Computed values

- C2Cr3N4W3 (P3m1, No. 156), cell parameters taken from Nb3Cr3C2N4: HSE06 net magnetic moment 0.59 μB per atom